Relaxed structures from a DFT study of Ag at the (10-13)[1-210] symmetric tilt grain boundary in hcp Ru

They can include metastable forms and reference structures, such as a clean host or a free molecule. Learned potentials proposed many of the starting structures, and made any amorphous part.

A periodic cell (AgRu131), relaxed in r2SCAN with the first 18 atoms held:
132
Lattice="8.1123 0 0 4.0562 8.2173 0 0 0 26.9493" pbc="T T T"
Ru 2.028 3.546 0
Ru 4.732 3.546 0
Ru 7.436 3.546 0
Ru 4.732 7.315 0
Ru 7.436 7.315 0
Ru 10.14 7.315 0
Ru 2.028 1.068 1.256
Ru 4.732 1.068 1.256
Ru 7.436 1.068 1.256
Ru 3.38 5.482 1.331
Ru 6.084 5.482 1.331
Ru 8.788 5.482 1.331
Ru 3.38 5.482 25.618
Ru 6.084 5.482 25.618
Ru 8.788 5.482 25.618
Ru 2.028 1.068 25.694
Ru 4.732 1.068 25.694
Ru 7.436 1.068 25.694
Ru 3.378 3.077 2.323
Ru 6.082 3.079 2.32
Ru 8.786 3.08 2.32
Ru 4.732 7.537 2.615
Ru 7.436 7.536 2.615
Ru 10.14 7.537 2.615
Ru 4.732 5.096 3.571
Ru 7.435 5.097 3.571
Ru 10.139 5.096 3.571
Ru 2.028 1.342 3.834
Ru 4.733 1.342 3.833
Ru 7.437 1.34 3.838
Ru 6.083 7.104 4.812
Ru 8.787 7.104 4.811
Ru 11.491 7.104 4.811
Ru 3.38 3.338 4.992
Ru 6.085 3.336 4.994
Ru 8.788 3.336 4.994
Ru 0.676 0.892 6.025
Ru 3.379 0.885 6.028
Ru 6.082 0.892 6.024
Ru 4.731 5.328 6.216
Ru 7.437 5.324 6.225
Ru 10.142 5.328 6.216
Ru 2.027 2.891 7.236
Ru 4.733 2.891 7.236
Ru 7.436 2.887 7.24
Ru 6.085 7.326 7.434
Ru 8.79 7.325 7.433
Ru 11.493 7.324 7.433
Ru 3.38 4.88 8.46
Ru 6.08 4.879 8.454
Ru 8.792 4.878 8.454
Ru 0.676 1.114 8.648
Ru 3.382 1.112 8.649
Ru 6.087 1.114 8.648
Ru 4.728 6.878 9.624
Ru 7.436 6.876 9.623
Ru 10.143 6.878 9.624
Ru 2.031 3.121 9.882
Ru 4.731 3.121 9.881
Ru 7.437 3.109 9.897
Ru 2.018 0.699 10.855
Ru 4.742 0.698 10.855
Ru 7.437 0.667 10.858
Ru 3.382 5.128 11.146
Ru 6.077 5.153 11.082
Ru 8.797 5.152 11.084
Ru 3.379 2.724 12.131
Ru 6.066 2.704 12.113
Ru 8.804 2.704 12.113
Ru 4.741 7.135 12.219
Ru 10.134 7.135 12.219
Ru 7.437 7.18 12.18
Ru 2.021 0.881 13.475
Ru 4.743 0.881 13.475
Ru 7.436 0.905 13.475
Ru 4.66 4.671 13.476
Ag 7.434 4.737 13.475
Ru 10.206 4.669 13.475
Ru 4.74 7.136 14.731
Ru 10.133 7.136 14.731
Ru 3.38 2.722 14.82
Ru 6.068 2.704 14.837
Ru 8.805 2.703 14.837
Ru 7.436 7.181 14.771
Ru 3.381 5.128 15.803
Ru 6.077 5.153 15.867
Ru 8.798 5.152 15.866
Ru 2.018 0.698 16.095
Ru 4.742 0.697 16.096
Ru 7.437 0.668 16.092
Ru 2.03 3.121 17.068
Ru 4.731 3.121 17.068
Ru 7.437 3.108 17.052
Ru 4.729 6.877 17.326
Ru 7.436 6.875 17.326
Ru 10.143 6.877 17.326
Ru 0.674 1.115 18.302
Ru 3.381 1.113 18.301
Ru 6.087 1.114 18.302
Ru 3.38 4.879 18.491
Ru 6.079 4.878 18.496
Ru 8.792 4.878 18.497
Ru 6.084 7.326 19.516
Ru 8.79 7.326 19.516
Ru 11.493 7.325 19.516
Ru 2.027 2.89 19.714
Ru 4.733 2.89 19.714
Ru 7.436 2.886 19.71
Ru 4.731 5.328 20.733
Ru 7.436 5.324 20.725
Ru 10.142 5.328 20.733
Ru 0.676 0.891 20.926
Ru 3.38 0.884 20.923
Ru 6.083 0.891 20.927
Ru 3.381 3.338 21.958
Ru 6.085 3.337 21.955
Ru 8.788 3.337 21.955
Ru 6.084 7.103 22.138
Ru 8.788 7.103 22.138
Ru 11.492 7.103 22.139
Ru 2.028 1.343 23.116
Ru 4.733 1.343 23.117
Ru 7.437 1.341 23.112
Ru 4.732 5.097 23.379
Ru 7.436 5.097 23.379
Ru 10.139 5.097 23.379
Ru 4.732 7.537 24.334
Ru 7.436 7.536 24.334
Ru 10.14 7.537 24.334
Ru 3.378 3.077 24.627
Ru 6.083 3.08 24.63
Ru 8.787 3.08 24.63

A periodic cell (AgRu131), relaxed in r2SCAN with the first 18 atoms held:
132
Lattice="8.1123 0 0 4.0562 8.2173 0 0 0 26.9493" pbc="T T T"
Ru 2.028 3.546 0
Ru 4.732 3.546 0
Ru 7.436 3.546 0
Ru 4.732 7.315 0
Ru 7.436 7.315 0
Ru 10.14 7.315 0
Ru 2.028 1.068 1.256
Ru 4.732 1.068 1.256
Ru 7.436 1.068 1.256
Ru 3.38 5.482 1.331
Ru 6.084 5.482 1.331
Ru 8.788 5.482 1.331
Ru 3.38 5.482 25.618
Ru 6.084 5.482 25.618
Ru 8.788 5.482 25.618
Ru 2.028 1.068 25.694
Ru 4.732 1.068 25.694
Ru 7.436 1.068 25.694
Ru 3.378 3.082 2.319
Ru 6.082 3.079 2.322
Ru 8.787 3.079 2.321
Ru 4.731 7.538 2.616
Ru 7.436 7.537 2.616
Ru 10.141 7.538 2.616
Ru 4.73 5.099 3.567
Ru 7.435 5.097 3.571
Ru 10.141 5.099 3.567
Ru 2.029 1.345 3.836
Ru 4.732 1.345 3.835
Ru 7.437 1.341 3.839
Ru 6.083 7.102 4.813
Ru 8.787 7.102 4.813
Ru 11.491 7.102 4.817
Ru 3.38 3.328 5.007
Ru 6.084 3.338 4.992
Ru 8.79 3.338 4.992
Ru 0.674 0.888 6.033
Ru 3.38 0.886 6.031
Ru 6.084 0.888 6.033
Ru 4.733 5.329 6.22
Ru 7.437 5.326 6.222
Ru 10.14 5.329 6.22
Ru 2.028 2.893 7.243
Ru 4.732 2.892 7.243
Ru 7.436 2.887 7.238
Ru 6.083 7.325 7.427
Ru 8.792 7.325 7.427
Ru 11.493 7.321 7.446
Ru 3.379 4.881 8.471
Ru 6.083 4.884 8.46
Ru 8.788 4.884 8.46
Ru 0.678 1.117 8.644
Ru 6.085 1.115 8.644
Ru 3.381 1.11 8.656
Ru 4.742 6.882 9.633
Ru 7.436 6.891 9.608
Ru 10.13 6.881 9.634
Ru 2.017 3.132 9.89
Ru 4.746 3.133 9.89
Ru 7.437 3.123 9.902
Ru 2.013 0.713 10.829
Ru 4.748 0.713 10.829
Ru 7.436 0.69 10.841
Ru 3.382 5.126 11.148
Ru 6.057 5.089 11.113
Ru 8.819 5.089 11.113
Ru 3.38 2.71 12.149
Ru 6.083 2.725 12.149
Ru 8.788 2.725 12.148
Ru 4.67 7.141 12.218
Ru 10.206 7.139 12.219
Ag 7.438 7.083 12.264
Ru 2.008 0.921 13.507
Ru 4.753 0.922 13.507
Ru 7.438 0.889 13.474
Ru 7.433 4.628 13.524
Ru 4.734 4.674 13.472
Ru 10.134 4.674 13.473
Ru 4.743 7.148 14.73
Ru 10.129 7.149 14.73
Ru 3.379 2.731 14.805
Ru 6.079 2.727 14.806
Ru 8.794 2.728 14.806
Ru 7.437 7.152 14.823
Ru 3.382 5.131 15.8
Ru 6.086 5.131 15.804
Ru 8.789 5.131 15.804
Ru 2.02 0.684 16.106
Ru 4.74 0.685 16.106
Ru 7.437 0.674 16.101
Ru 7.437 3.115 17.05
Ru 2.03 3.121 17.06
Ru 4.731 3.121 17.06
Ru 4.726 6.877 17.321
Ru 7.436 6.87 17.328
Ru 10.146 6.877 17.321
Ru 0.676 1.115 18.3
Ru 3.38 1.119 18.302
Ru 6.085 1.114 18.3
Ru 3.379 4.881 18.483
Ru 6.084 4.878 18.481
Ru 8.786 4.878 18.482
Ru 6.083 7.323 19.513
Ru 8.791 7.323 19.512
Ru 11.493 7.326 19.513
Ru 2.028 2.888 19.71
Ru 4.732 2.888 19.71
Ru 7.436 2.891 19.712
Ru 4.732 5.329 20.727
Ru 7.436 5.328 20.726
Ru 10.14 5.329 20.727
Ru 0.674 0.892 20.924
Ru 3.379 0.89 20.922
Ru 6.084 0.893 20.925
Ru 3.381 3.337 21.956
Ru 6.085 3.336 21.953
Ru 8.789 3.336 21.953
Ru 6.084 7.1 22.133
Ru 8.787 7.1 22.133
Ru 11.491 7.101 22.134
Ru 2.028 1.34 23.113
Ru 4.732 1.34 23.113
Ru 7.436 1.341 23.113
Ru 4.732 5.096 23.376
Ru 7.436 5.097 23.378
Ru 10.139 5.096 23.376
Ru 4.732 7.537 24.333
Ru 7.436 7.537 24.332
Ru 10.14 7.537 24.334
Ru 3.378 3.079 24.628
Ru 6.082 3.08 24.629
Ru 8.786 3.08 24.629

A periodic cell (AgRu131), relaxed in r2SCAN with the first 18 atoms held:
132
Lattice="8.1123 0 0 4.0562 8.2173 0 0 0 26.9493" pbc="T T T"
Ru 2.028 3.546 0
Ru 4.732 3.546 0
Ru 7.436 3.546 0
Ru 4.732 7.315 0
Ru 7.436 7.315 0
Ru 10.14 7.315 0
Ru 2.028 1.068 1.256
Ru 4.732 1.068 1.256
Ru 7.436 1.068 1.256
Ru 3.38 5.482 1.331
Ru 6.084 5.482 1.331
Ru 8.788 5.482 1.331
Ru 3.38 5.482 25.618
Ru 6.084 5.482 25.618
Ru 8.788 5.482 25.618
Ru 2.028 1.068 25.694
Ru 4.732 1.068 25.694
Ru 7.436 1.068 25.694
Ru 3.378 3.08 2.321
Ru 6.082 3.079 2.322
Ru 8.786 3.079 2.322
Ru 4.732 7.537 2.617
Ru 7.436 7.537 2.617
Ru 10.14 7.535 2.619
Ru 4.731 5.097 3.573
Ru 7.436 5.097 3.573
Ru 10.139 5.098 3.57
Ru 2.029 1.341 3.837
Ru 4.733 1.342 3.839
Ru 7.436 1.342 3.839
Ru 6.083 7.101 4.816
Ru 8.788 7.104 4.814
Ru 11.491 7.104 4.814
Ru 3.381 3.339 4.997
Ru 6.085 3.337 4.996
Ru 8.789 3.339 4.996
Ru 0.675 0.891 6.029
Ru 3.38 0.891 6.029
Ru 6.083 0.892 6.033
Ru 4.731 5.329 6.222
Ru 7.438 5.329 6.222
Ru 10.141 5.322 6.231
Ru 2.028 2.889 7.239
Ru 4.734 2.888 7.246
Ru 7.435 2.888 7.245
Ru 6.085 7.327 7.435
Ru 8.789 7.325 7.437
Ru 11.494 7.325 7.436
Ru 3.378 4.881 8.469
Ru 6.084 4.882 8.468
Ru 8.789 4.882 8.469
Ru 0.675 1.115 8.644
Ru 3.384 1.115 8.644
Ru 6.086 1.114 8.661
Ru 4.732 6.882 9.628
Ru 7.436 6.882 9.629
Ru 10.141 6.88 9.634
Ru 2.029 3.108 9.894
Ru 4.734 3.126 9.887
Ru 7.435 3.127 9.887
Ru 2.029 0.675 10.821
Ru 4.724 0.687 10.856
Ru 7.445 0.687 10.856
Ru 3.394 5.15 11.144
Ru 8.778 5.15 11.143
Ru 6.086 5.146 11.15
Ru 6.083 2.747 12.135
Ru 3.389 2.774 12.106
Ru 8.778 2.774 12.107
Ru 4.701 7.11 12.228
Ru 7.471 7.11 12.228
Ru 10.142 7.155 12.21
Ag 2.029 0.88 13.475
Ru 4.815 0.902 13.475
Ru 7.356 0.904 13.475
Ru 4.723 4.66 13.475
Ru 7.44 4.66 13.475
Ru 10.138 4.659 13.476
Ru 4.7 7.112 14.722
Ru 7.47 7.111 14.722
Ru 10.14 7.156 14.739
Ru 6.084 2.745 14.816
Ru 3.39 2.772 14.845
Ru 8.778 2.772 14.844
Ru 3.393 5.149 15.805
Ru 6.086 5.145 15.799
Ru 8.777 5.149 15.805
Ru 2.028 0.675 16.13
Ru 4.723 0.687 16.094
Ru 7.445 0.686 16.094
Ru 2.028 3.109 17.056
Ru 4.734 3.126 17.064
Ru 7.435 3.126 17.063
Ru 4.732 6.88 17.321
Ru 7.436 6.881 17.321
Ru 10.14 6.879 17.316
Ru 0.674 1.115 18.305
Ru 3.383 1.116 18.305
Ru 6.085 1.115 18.289
Ru 3.378 4.881 18.481
Ru 6.084 4.882 18.483
Ru 8.789 4.881 18.481
Ru 6.085 7.327 19.514
Ru 8.788 7.326 19.512
Ru 11.494 7.326 19.513
Ru 2.028 2.889 19.711
Ru 4.734 2.887 19.704
Ru 7.435 2.887 19.705
Ru 4.731 5.33 20.728
Ru 7.437 5.33 20.728
Ru 10.14 5.323 20.719
Ru 0.675 0.891 20.922
Ru 3.379 0.891 20.922
Ru 6.083 0.892 20.918
Ru 3.38 3.339 21.953
Ru 6.085 3.338 21.952
Ru 8.789 3.34 21.953
Ru 6.084 7.101 22.134
Ru 8.788 7.103 22.136
Ru 11.491 7.103 22.136
Ru 2.028 1.342 23.113
Ru 4.732 1.342 23.111
Ru 7.436 1.343 23.111
Ru 4.731 5.097 23.377
Ru 7.436 5.098 23.377
Ru 10.14 5.098 23.381
Ru 4.732 7.538 24.332
Ru 7.436 7.538 24.332
Ru 10.14 7.536 24.33
Ru 3.378 3.08 24.629
Ru 6.082 3.079 24.627
Ru 8.786 3.08 24.628

A periodic cell (AgRu131), relaxed in r2SCAN with the first 18 atoms held:
132
Lattice="8.1123 0 0 4.0562 8.2173 0 0 0 26.9493" pbc="T T T"
Ru 2.028 3.546 0
Ru 4.732 3.546 0
Ru 7.436 3.546 0
Ru 4.732 7.315 0
Ru 7.436 7.315 0
Ru 10.14 7.315 0
Ru 2.028 1.068 1.256
Ru 4.732 1.068 1.256
Ru 7.436 1.068 1.256
Ru 3.38 5.482 1.331
Ru 6.084 5.482 1.331
Ru 8.788 5.482 1.331
Ru 3.38 5.482 25.618
Ru 6.084 5.482 25.618
Ru 8.788 5.482 25.618
Ru 2.028 1.068 25.694
Ru 4.732 1.068 25.694
Ru 7.436 1.068 25.694
Ru 3.378 3.083 2.315
Ru 6.082 3.082 2.315
Ru 8.787 3.08 2.321
Ru 4.732 7.539 2.618
Ru 7.437 7.541 2.614
Ru 10.14 7.541 2.615
Ru 4.731 5.099 3.574
Ru 7.434 5.099 3.571
Ru 10.141 5.099 3.571
Ru 2.03 1.346 3.834
Ru 4.732 1.335 3.843
Ru 7.435 1.345 3.834
Ru 6.082 7.103 4.819
Ru 8.787 7.102 4.815
Ru 11.492 7.103 4.818
Ru 3.381 3.339 4.992
Ru 6.084 3.34 4.992
Ru 8.789 3.338 4.994
Ru 0.675 0.894 6.026
Ru 3.381 0.897 6.03
Ru 6.083 0.897 6.03
Ru 4.732 5.33 6.229
Ru 7.433 5.332 6.215
Ru 10.144 5.332 6.215
Ru 2.029 2.897 7.236
Ru 4.732 2.895 7.246
Ru 7.435 2.897 7.236
Ru 6.08 7.332 7.434
Ru 8.789 7.325 7.438
Ru 11.499 7.331 7.434
Ru 8.788 4.904 8.414
Ru 3.376 4.887 8.472
Ru 6.088 4.887 8.473
Ru 0.677 1.123 8.654
Ru 3.372 1.135 8.654
Ru 6.096 1.135 8.654
Ru 4.732 6.88 9.627
Ru 7.422 6.914 9.598
Ru 10.155 6.914 9.598
Ru 2.04 3.099 9.885
Ru 4.733 3.122 9.901
Ru 7.427 3.098 9.885
Ru 2.026 0.688 10.855
Ru 4.733 0.673 10.861
Ru 7.439 0.687 10.855
Ru 3.431 5.136 11.162
Ru 6.039 5.136 11.162
Ag 8.791 5.122 11.167
Ru 3.375 2.731 12.147
Ru 6.088 2.732 12.148
Ru 8.788 2.674 12.197
Ru 4.734 7.153 12.219
Ru 7.401 7.179 12.235
Ru 10.178 7.18 12.235
Ru 2.045 0.869 13.471
Ru 4.734 0.892 13.482
Ru 7.421 0.868 13.471
Ru 4.729 4.659 13.492
Ru 7.407 4.669 13.56
Ru 10.165 4.668 13.561
Ru 4.732 7.139 14.743
Ru 7.435 7.129 14.742
Ru 10.143 7.129 14.742
Ru 3.384 2.723 14.821
Ru 6.081 2.722 14.822
Ru 8.788 2.737 14.821
Ru 3.383 5.12 15.808
Ru 6.084 5.12 15.808
Ru 8.79 5.123 15.821
Ru 2.029 0.67 16.103
Ru 4.732 0.665 16.105
Ru 7.436 0.671 16.104
Ru 2.03 3.11 17.062
Ru 4.732 3.11 17.064
Ru 7.436 3.109 17.061
Ru 4.732 6.866 17.323
Ru 7.437 6.87 17.33
Ru 10.14 6.869 17.331
Ru 0.677 1.111 18.306
Ru 3.38 1.108 18.303
Ru 6.085 1.108 18.303
Ru 3.38 4.874 18.488
Ru 6.083 4.874 18.489
Ru 8.788 4.871 18.484
Ru 6.084 7.319 19.515
Ru 8.789 7.32 19.519
Ru 11.494 7.319 19.515
Ru 2.028 2.882 19.711
Ru 4.732 2.881 19.711
Ru 7.436 2.882 19.711
Ru 4.732 5.322 20.729
Ru 7.436 5.323 20.73
Ru 10.14 5.323 20.73
Ru 0.675 0.886 20.922
Ru 3.379 0.887 20.924
Ru 6.084 0.887 20.924
Ru 3.381 3.333 21.954
Ru 6.085 3.333 21.954
Ru 8.789 3.334 21.956
Ru 6.083 7.097 22.136
Ru 8.788 7.096 22.134
Ru 11.492 7.097 22.136
Ru 2.028 1.337 23.113
Ru 4.733 1.339 23.113
Ru 7.436 1.337 23.113
Ru 4.732 5.093 23.379
Ru 7.436 5.094 23.38
Ru 10.14 5.094 23.38
Ru 4.732 7.536 24.334
Ru 7.436 7.536 24.333
Ru 10.14 7.535 24.333
Ru 3.378 3.079 24.63
Ru 6.083 3.079 24.63
Ru 8.787 3.078 24.63

A periodic cell (AgRu131), relaxed in r2SCAN with the first 18 atoms held:
132
Lattice="8.1123 0 0 4.0562 8.2173 0 0 0 26.9493" pbc="T T T"
Ru 2.028 3.546 0
Ru 4.732 3.546 0
Ru 7.436 3.546 0
Ru 4.732 7.315 0
Ru 7.436 7.315 0
Ru 10.14 7.315 0
Ru 2.028 1.068 1.256
Ru 4.732 1.068 1.256
Ru 7.436 1.068 1.256
Ru 3.38 5.482 1.331
Ru 6.084 5.482 1.331
Ru 8.788 5.482 1.331
Ru 3.38 5.482 25.618
Ru 6.084 5.482 25.618
Ru 8.788 5.482 25.618
Ru 2.028 1.068 25.694
Ru 4.732 1.068 25.694
Ru 7.436 1.068 25.694
Ru 3.379 3.078 2.322
Ru 6.082 3.081 2.323
Ru 8.786 3.079 2.321
Ru 4.731 7.539 2.614
Ru 7.437 7.539 2.615
Ru 10.14 7.532 2.62
Ru 4.733 5.096 3.575
Ru 7.434 5.096 3.575
Ru 10.14 5.096 3.57
Ru 2.028 1.34 3.836
Ru 4.733 1.342 3.835
Ru 7.436 1.343 3.835
Ru 6.083 7.1 4.814
Ru 8.789 7.104 4.818
Ru 11.49 7.104 4.818
Ru 3.384 3.335 4.99
Ru 6.085 3.334 5.003
Ru 8.785 3.334 4.99
Ru 0.674 0.891 6.022
Ru 3.38 0.891 6.023
Ru 6.083 0.891 6.034
Ru 4.738 5.328 6.219
Ru 7.431 5.329 6.219
Ru 10.14 5.322 6.227
Ru 2.028 2.9 7.191
Ru 4.729 2.891 7.246
Ru 7.439 2.891 7.246
Ru 6.085 7.328 7.444
Ru 8.777 7.34 7.446
Ru 11.506 7.34 7.446
Ru 3.396 4.92 8.424
Ru 8.771 4.921 8.425
Ru 6.083 4.883 8.466
Ru 0.664 1.086 8.638
Ru 3.395 1.086 8.639
Ru 6.086 1.115 8.662
Ru 4.729 6.875 9.64
Ru 7.438 6.875 9.64
Ru 10.14 6.872 9.64
Ag 2.029 3.125 9.9
Ru 4.781 3.122 9.908
Ru 7.389 3.123 9.907
Ru 2.028 0.641 10.906
Ru 4.727 0.682 10.863
Ru 7.441 0.682 10.863
Ru 6.086 5.133 11.153
Ru 3.398 5.169 11.182
Ru 8.774 5.168 11.182
Ru 3.39 2.724 12.211
Ru 6.083 2.736 12.166
Ru 8.777 2.724 12.211
Ru 4.722 7.129 12.231
Ru 7.448 7.13 12.231
Ru 10.141 7.154 12.227
Ru 2.027 0.929 13.492
Ru 4.737 0.9 13.49
Ru 7.432 0.899 13.491
Ru 4.729 4.671 13.5
Ru 7.433 4.671 13.499
Ru 10.137 4.671 13.492
Ru 4.723 7.139 14.74
Ru 7.446 7.139 14.74
Ru 10.141 7.143 14.744
Ru 3.386 2.728 14.831
Ru 6.084 2.732 14.82
Ru 8.781 2.729 14.83
Ru 3.383 5.132 15.81
Ru 6.085 5.134 15.811
Ru 8.787 5.132 15.81
Ru 2.028 0.665 16.102
Ru 4.733 0.676 16.106
Ru 7.435 0.675 16.107
Ru 2.028 3.108 17.058
Ru 4.733 3.117 17.066
Ru 7.436 3.117 17.066
Ru 4.732 6.872 17.325
Ru 7.436 6.872 17.325
Ru 10.14 6.871 17.328
Ru 0.677 1.113 18.304
Ru 3.38 1.113 18.304
Ru 6.084 1.113 18.305
Ru 3.379 4.878 18.488
Ru 6.083 4.879 18.488
Ru 8.788 4.878 18.488
Ru 6.085 7.323 19.515
Ru 8.788 7.324 19.516
Ru 11.494 7.323 19.516
Ru 2.028 2.886 19.71
Ru 4.732 2.887 19.713
Ru 7.436 2.887 19.713
Ru 4.732 5.325 20.729
Ru 7.436 5.325 20.729
Ru 10.14 5.325 20.728
Ru 0.675 0.889 20.924
Ru 3.379 0.889 20.925
Ru 6.083 0.887 20.924
Ru 3.381 3.335 21.955
Ru 6.085 3.334 21.955
Ru 8.789 3.334 21.955
Ru 6.083 7.099 22.136
Ru 8.788 7.099 22.136
Ru 11.491 7.099 22.135
Ru 2.028 1.339 23.113
Ru 4.732 1.34 23.114
Ru 7.436 1.34 23.114
Ru 4.732 5.095 23.379
Ru 7.436 5.095 23.378
Ru 10.14 5.095 23.378
Ru 4.732 7.536 24.334
Ru 7.436 7.537 24.334
Ru 10.14 7.536 24.334
Ru 3.378 3.079 24.63
Ru 6.082 3.079 24.629
Ru 8.787 3.079 24.631

A periodic cell (AgRu131), relaxed in r2SCAN with the first 18 atoms held:
132
Lattice="8.1123 0 0 4.0562 8.2173 0 0 0 26.9493" pbc="T T T"
Ru 2.028 3.546 0
Ru 4.732 3.546 0
Ru 7.436 3.546 0
Ru 4.732 7.315 0
Ru 7.436 7.315 0
Ru 10.14 7.315 0
Ru 2.028 1.068 1.256
Ru 4.732 1.068 1.256
Ru 7.436 1.068 1.256
Ru 3.38 5.482 1.331
Ru 6.084 5.482 1.331
Ru 8.788 5.482 1.331
Ru 3.38 5.482 25.618
Ru 6.084 5.482 25.618
Ru 8.788 5.482 25.618
Ru 2.028 1.068 25.694
Ru 4.732 1.068 25.694
Ru 7.436 1.068 25.694
Ru 3.377 3.079 2.32
Ru 6.083 3.08 2.32
Ru 8.787 3.08 2.321
Ru 4.732 7.537 2.615
Ru 7.436 7.538 2.613
Ru 10.141 7.538 2.613
Ru 4.732 5.098 3.568
Ru 7.436 5.101 3.568
Ru 10.139 5.101 3.568
Ru 2.029 1.341 3.836
Ru 4.733 1.345 3.829
Ru 7.437 1.341 3.836
Ru 6.084 7.104 4.809
Ru 8.788 7.096 4.817
Ru 11.491 7.104 4.809
Ru 3.381 3.336 4.991
Ru 6.085 3.336 4.992
Ru 8.789 3.332 5.001
Ru 0.675 0.888 6.028
Ru 3.38 0.891 6.021
Ru 6.084 0.891 6.021
Ru 4.733 5.33 6.215
Ru 7.435 5.327 6.221
Ru 10.144 5.327 6.221
Ru 2.032 2.888 7.23
Ru 4.733 2.889 7.239
Ru 7.434 2.888 7.23
Ru 6.086 7.321 7.438
Ru 8.79 7.324 7.433
Ru 11.495 7.321 7.438
Ru 3.385 4.886 8.456
Ru 6.08 4.886 8.456
Ru 8.789 4.873 8.463
Ru 0.678 1.117 8.649
Ru 3.384 1.114 8.641
Ru 6.085 1.115 8.641
Ru 4.733 6.868 9.632
Ru 7.43 6.892 9.631
Ru 10.148 6.892 9.63
Ru 2.046 3.133 9.845
Ru 7.421 3.132 9.845
Ru 4.734 3.13 9.883
Ru 2.045 0.664 10.835
Ru 7.422 0.663 10.834
Ru 4.734 0.692 10.855
Ru 8.792 5.181 11.066
Ru 3.37 5.129 11.153
Ru 6.1 5.128 11.152
Ru 3.43 2.728 12.141
Ru 6.033 2.728 12.142
Ag 8.789 2.722 12.161
Ru 7.437 7.14 12.21
Ru 10.145 7.14 12.21
Ru 4.735 7.154 12.203
Ru 2.081 0.807 13.513
Ru 7.389 0.808 13.514
Ru 4.735 0.869 13.495
Ru 4.73 4.674 13.481
Ru 7.424 4.715 13.548
Ru 10.147 4.716 13.548
Ru 7.42 7.153 14.744
Ru 10.159 7.154 14.743
Ru 3.375 2.729 14.808
Ru 6.089 2.728 14.809
Ru 4.732 7.158 14.75
Ru 8.788 2.731 14.868
Ru 3.385 5.127 15.817
Ru 6.083 5.127 15.817
Ru 8.79 5.111 15.828
Ru 2.027 0.681 16.114
Ru 4.733 0.673 16.109
Ru 7.438 0.682 16.115
Ru 4.733 3.111 17.049
Ru 2.03 3.116 17.063
Ru 7.435 3.117 17.064
Ru 4.732 6.87 17.329
Ru 7.439 6.869 17.324
Ru 10.137 6.869 17.324
Ru 0.677 1.111 18.314
Ru 3.381 1.113 18.308
Ru 6.084 1.112 18.308
Ru 3.382 4.874 18.485
Ru 6.081 4.874 18.486
Ru 8.788 4.878 18.494
Ru 6.085 7.323 19.519
Ru 8.789 7.318 19.516
Ru 11.492 7.323 19.519
Ru 2.028 2.886 19.714
Ru 4.732 2.888 19.712
Ru 7.436 2.886 19.714
Ru 4.732 5.326 20.729
Ru 7.436 5.327 20.732
Ru 10.141 5.327 20.731
Ru 0.675 0.887 20.927
Ru 3.379 0.889 20.928
Ru 6.083 0.889 20.928
Ru 3.381 3.334 21.955
Ru 6.085 3.334 21.955
Ru 8.789 3.335 21.957
Ru 6.083 7.098 22.137
Ru 8.788 7.099 22.14
Ru 11.492 7.098 22.137
Ru 2.028 1.339 23.114
Ru 4.732 1.337 23.112
Ru 7.436 1.34 23.115
Ru 4.732 5.095 23.379
Ru 7.435 5.094 23.379
Ru 10.14 5.094 23.379
Ru 4.732 7.536 24.335
Ru 7.436 7.536 24.334
Ru 10.14 7.536 24.334
Ru 3.378 3.08 24.632
Ru 6.082 3.079 24.632
Ru 8.787 3.078 24.63
